r²SCAN run on AsScY [#129], (101) surface plane, d_slab = 3.6 Å finished: mean distance to the closest neighbouring atom = 2.760 Å, slab thickness d between the centres of the outermost atoms = 3.117 Å, smallest interatomic separation = 2.721 Å
r²SCAN run on Au3InMg2Y3 [#38], (010) surface plane, d_slab = 13.0 Å finished: mean distance to the closest neighbouring atom = 2.854 Å, slab thickness d between the centres of the outermost atoms = 11.56 Å, smallest interatomic separation = 2.732 Å